aqueous [VO(C2HO4)(OH)(H2O)2]⁺, distorted octahedral, singlet, ligand bound by 2 carboxyl O, protonated at carboxyl O; ligand, in any protonation state: oxalate by B3LYP-D4/C-PCM with no outer waters -> length of the O–H bond to the most positive H atom 0.974 Å, vibrational zero-point energy 281.0 kJ/mol, V coordination number 6
aqueous [Pd(C6H5N3)(H2O)3]²⁺, square planar, singlet, ligand bound by 1 ring N, protonated at ring N; ligand, in any protonation state: benzotriazole by B3LYP-D4/C-PCM with no outer waters -> length of the O–H bond to the most positive H atom 0.975 Å, vibrational zero-point energy 489.1 kJ/mol, Pd coordination number 4
uncharged aqueous species [Zn(C6H6O7)(H2O)3], octahedral, singlet, ligand bound by 1 alcohol OH and 2 carboxyl O, protonated at carboxyl O and coordinated alcohol O; ligand, in any protonation state: citrate by B3LYP-D4/C-PCM with no outer waters -> length of the O–H bond to the most positive H atom 0.971 Å, vibrational zero-point energy 532.0 kJ/mol, Zn coordination number 6
uncharged aqueous species [Si(C4H5O6)(OH)3], tetrahedral, singlet, ligand bound by 1 alcohol O, protonated at alcohol O and carboxyl O ×2; ligand, in any protonation state: L-tartrate by B3LYP-D4/C-PCM with no outer waters -> length of the O–H bond to the most positive H atom 0.977 Å, vibrational zero-point energy 387.1 kJ/mol, Si coordination number 4
uncharged aqueous species [Si(C2H2O3)(OH)2(H2O)], trigonal bipyramidal, singlet, ligand bound by 1 alcohol O and 1 carboxyl O; ligand, in any protonation state: glycolate by B3LYP-D4/C-PCM with no outer waters -> length of the O–H bond to the most positive H atom 0.974 Å, vibrational zero-point energy 266.4 kJ/mol, Si coordination number 5
aqueous [Pd(NH3)2(H2O)2]²⁺, square planar, singlet by B3LYP-D4/C-PCM with no outer waters -> length of the O–H bond to the most positive H atom 0.974 Å, vibrational zero-point energy 340.9 kJ/mol, Pd coordination number 4
monoanion [WO2Cl(OH)2(H2O)]⁻ in water solution, distorted coordination octahedron, total spin 0 by B3LYP-D4/C-PCM with no outer waters -> length of the O–H bond to the most positive H atom 0.972 Å, vibrational zero-point energy 150.7 kJ/mol, W coordination number 6
aqueous [Ru(C2H4N4)(H2O)5]³⁺, octahedral, doublet, ligand bound by 1 ring N, protonated at ring N; ligand, in any protonation state: 3-amino-1,2,4-triazole by B3LYP-D4/C-PCM with no outer waters -> length of the O–H bond to the most positive H atom 0.974 Å, vibrational zero-point energy 547.7 kJ/mol, Ru coordination number 6